Computed values

a-InGaZnO4 (low density, 5.24 g/cc), O atom (neighbours Ga at 1.81 Å (which has 4 O), Zn at 1.93 Å (4 O), In at 2.04 Å (5 O)), defect-free, melt-quenched sample 5, broadened by 1 eV, energy scale aligned to the experimental peak of ZnO; r2SCAN with a full core hole (remark: not checked against measurements; a learned potential made the glass); absolute height of the 1st of 3 peaks in the oxygen K-edge absorption spectrum 1.02 Mb; oxygen K-edge photoabsorption cross section at peak 2 of 3 0.85 Mb; peak absorption cross section σ_peak at the oxygen K edge (3rd peak out of 3) 0.75 Mb